Computed values

Within HSE06+BSE, tetragonal MgO4S [I-4] (under uniaxial strain of +0.5% in the [001] direction) is found to have a binding energy of the first direct exciton of 2.022 eV and an index of refraction n at a wavelength of 589 nm accounting for electron-hole attraction of 1.495. When unstrained MgO4S (phase not stated) is measured, the refractive index is 1.58 (powder, filler pigment). tetragonal NbRuTaW [P4mm] was studied in HSE06 hybrid DFT (remark: without LO-TO splitting), where its highest-frequency Γ mode without LO–TO splitting equals 262 1/cm. BaZn2Ni [R3m] was studied in PET-OMat-S (machine-learned potential), where its bulk elastic modulus equals 42 GPa. Within r2SCAN meta-GGA, Y2Co3Al [R-3m] is found to have a D_calc of 6.712 g/cm³, a mean nearest-neighbour (NN) spacing of 2.584 Å, a cell parameter a of 5.313 Å, a cell parameter along the c axis of 11.59 Å and a mean Y-site bond distance (CN = 16) of 3.038 Å. Within PET-OMAD-S (machine-learned potential), trigonal Al3GaN6Sc2 [P3m1] is found to have an elastic constant C44 of 137.2 GPa, a Poisson's ratio (Voigt–Reuss–Hill average) of 0.212, a longitudinal sound velocity v_l (polycrystalline) of 9.588 km/s, a S-wave velocity of the polycrystalline material of 5.795 km/s and an elastic Debye temperature θ_D of 902.7 K. Zr4Mo [C2/m] was studied in SOGGA, where its average volume per atom equals 20.4 Å^3/atom. tetragonal Pb4S5Zn [I-4m2] was studied in r2SCAN+rVV10, where its effective mass of electrons equals 0.58 m0. monoclinic Hg2SSe4TeZn4 [C2] was studied in HISS, where its theoretical E_gap equals 1.71 eV. orthorhombic Co2LaMn2P4Y [C222] was studied in OFR2 (remark: doubtful: it includes the strain energy of another functional's geometry), where its formation energy from the elements equals -1.01 eV per atom. Within DFT (PBEsol), tetragonal GeMg2P4Si [I-4] is found to have a formation energy from the elements of -0.36 eV per atom. Within DD-RSH-CAM, trigonal HfMo2O8 [P-3m1] (-1.2% (0001) biaxial strain) is found to have a theoretical E_gap of 6.56 eV. Within SevenNet-l3i5 (machine-learned potential), SnLa2TiO6 [P21/c] is found to have a softest optical mode frequency at q = 0 (negative if unstable) of -157.1 1/cm. Ta6NiPt3 [Amm2] (+0.75% biaxial strain in the (100) plane) was studied in HSE06 hybrid DFT, where its average volume per atom equals 16.7 Å^3/atom. Within SevenNet-l3i5 (machine-learned potential), cubic CuPd6Pt [Fm-3m] is found to have a longitudinal sound velocity v_l (polycrystalline) of 4.402 km/s, a S-wave velocity of the polycrystalline material of 2.077 km/s and an elastic Debye temperature θ_D of 281.6 K. Within r2SCAN meta-GGA, monoclinic CuGaSTe [Cc] is found to have a formation energy from the elements of -0.50 eV per atom. tetragonal HgZr5 [P4/mmm] was studied in r2SCAN meta-GGA (remark: without LO-TO splitting), where its highest-frequency Γ mode without LO–TO splitting equals 190 1/cm. orthorhombic SSe3TeZn5 [Imm2] was studied in SG4, where its average volume per atom equals 22.7 Å^3/atom. orthorhombic PtRhSnZn [Pmmm] was studied in r2SCAN+D3(BJ)-ATM, where its formation energy from the elements equals -0.48 eV per atom. Within r2SCAN+rVV10+SOC, orthorhombic BeHg2Te4Zn [Pmm2] is found to have a theoretical smallest valence-to-conduction band gap at the same k-point of 0.615 eV. bcc SF6 [Im-3m] was studied in HSE06+BSE, where its binding energy of the first direct exciton equals 4.815 eV, its lowest dipole-allowed exciton energy equals 6.429 eV and its index of refraction n at a wavelength of 589 nm accounting for electron-hole attraction equals 1.388. Within BEEF-vdW, β-As2Mg3 is found to have a formation energy from the elements of -0.59 eV per atom. When As2Mg3 (cubic, Ia-3) is measured, the formation enthalpy is -421 kJ/mol. Within HSE06 hybrid DFT, Mg3Ir2PtIn3 [P-62m] is found to have an average volume per atom of 17.6 Å^3/atom. Within DFT-LDA, tetragonal AsB5N4 [I-4] is found to have an average volume per atom of 7.0 Å^3/atom. Within HSE06 hybrid DFT, monoclinic CoCrCu2O4 [C2/m] (-1.2% (001) biaxial strain) is found to have a largest local magnetic moment (spin contribution) of 2.812 μ_B.